DFT results

crystal; space group; system; functional; remark; electron band mass [m_e]
SnCa₂SiP₄; I4̄, No. 82; -; GLLB-SC; -; 1.23
Sc₂LuY₃O₉; P3m1, No. 156; -; r2SCAN; -; 1.59
Li₃ClI₂; Imm2, No. 44; -; r2SCAN; doubtful; 0.42
InSnCrCl6; P3; -; HSE06; -; 1.35
SnZrPtSe₆; P312, No. 149; -; r2SCAN+rVV10; -; 0.70
C₅H₃I₂N; Fmm2, No. 42; +1.5% axial strain in the [100] direction; rVV10; -; 0.86
CaSn2Te3; P-3m1; +2% biaxial strain in the (0001) plane, other dimensions held; HSE06; -; 0.18
SnBa₄Ge₃O₁₂; P1, No. 1; -; r2SCAN; -; 0.54
Zn₃MgSe₄; P4̄3m, No. 215; -; HISS; -; 0.16
MgAuCl3; R-3; -; r2SCAN; doubtful: it relaxed to a cell whose proportions differ from the given one's by over 8%; 0.52
Be₂Hg₂MgTe₅; R3m, No. 160; under an applied pressure of 1 GPa; PBEsol; -; 0.08
C₃₄H₄₄; P1̄, No. 2; under an applied pressure of 0.5 GPa; HSE06+D3; doubtful; 3.80
SbGa₃S₄Te₂; Cm, No. 8; -; r2SCAN; -; 0.98
spinel Ga₂ZnO₄; -; -0.8% axial strain in the [001] direction; PBEsol+U; -; 0.24
PbBi2Te2Se2; P2/m; -; rev-vdW-DF2; doubtful: the gap is so narrow that the bands may be inverted; 0.13
AsSe2; C2; -; rMS-RPBEl; -; 0.93
C₈H₄Cl₂N₂; C2/c, No. 15; -; LDA; -; 3.80
C₆H₄BCl₃N₂Se; C2/m, No. 12; -; r2SCAN+D3(BJ); -; 2.81
HgCd₂MgSTe₃; Pm, No. 6; -; r2SCAN; -; 0.08
Zn₃Pb₂MgTe₆; Pmm2, No. 25; -; LDA; doubtful; 0.27
Bi₃SbTe₆; R3̄m, No. 166; R3̄m-ordered, unlike-pair fraction 17%; r2SCAN+rVV10; -; 0.16
SnSiO₄; P312, No. 149; (0001) plane strained biaxially by -3%; r2SCAN; -; 0.59
La5AgSe8; I-4; -; r2SCAN; -; 0.75
AgBaPO₄; P4̄2₁m, No. 113; -; r2SCAN; -; 0.56